Simulation summary

1. interstitial H atom close to the interface between SiO2 and 4H-SiC(1-100), depth of 5.6 Å in amorphous SiO2 from interface 2, 1 O neighbor(s) in charge state +1, 1 O neighbor(s) in charge state -1: HISS (remark: one site in one model; shallow levels aren't counted; includes a wider rearrangement of the stack; its rebonding leaves an atom further out short of a bond; involves a charge that breaks a bond of the interface's own; the H stays a proton, with its electrons on the stack's own atoms; its depth differs with its charge) thermodynamically stable charge state with E_F at the 4H-SiC valence band maximum 1 e, defect charge state with the Fermi level at the conduction band edge of 4H-SiC -1 e